Computed values

PBEsol on HSE06 geometries predicts that Cd on Ga's site next to interstitial H in zinc-blende GaP (F-43m) (charge -1, spin 1/2, about C3v symmetry, nucleus: P with 1 H at 1.51 Å, 3 Ga at 2.35 to 2.36 Å and 1 Cd at 2.68 Å, 1.51 Å from the atom with the most spin) (remark: this charge is never the stable one; the isotropic part lacks core polarization; in a test radical the isotropic part was over 25% off the all-electron value) has an A_iso(³¹P) of -11.3 MHz and a ³¹P dipolar HFC A_dip (A∥ = A_iso + 2A_dip) of 10.9 MHz.